Computed values

crystal	case	functional	core-level N 1s binding energy (from the Fermi level, calibrated to one measured line) [eV]
pristine ruthenium (0001) substrate	N atom (bonded to 2 H, and to 2 Ru of the surface) of intact adsorbed NH2, at a coverage of 0.99/nm²	PBEsol ΔSCF on r2SCAN+rVV10 geometries	398.13